Calculations on Sr2Mg2ZnIn3Si4 (space group Cm) with r2SCAN yield a density of 4.529 g/cm³, a mean distance to the nearest neighbour of 2.794 Å, a lattice constant a of 16.40 Å, a lattice constant b of 4.775 Å, a lattice constant c of 7.945 Å and a β of the conventional cell of 118.4 °.
With r2SCAN+rVV10, we obtain for Pb2SnS3 (space group Amm2) (under uniaxial strain of -1% in the [001] direction) a mean electron mass of 0.24 m_e.